| crystal | case | functional | remark | differential reaction energy per molecule from 3.94 to 4.51 molecules/nm² (negative = favorable) [eV] | differential reaction energy per molecule from 4.51 to 5.26 molecules/nm² (negative = favorable) [eV] |
|---|---|---|---|---|---|
| pristine Cu(100) | ordered monolayer of the alkyne C20H38 (R-C≡CH → RCC* + ½ H2, R = octadecyl) | rev-vdW-DF2 | not checked against measurements; a small difference, which magnifies errors | -1.8 | -2.5 |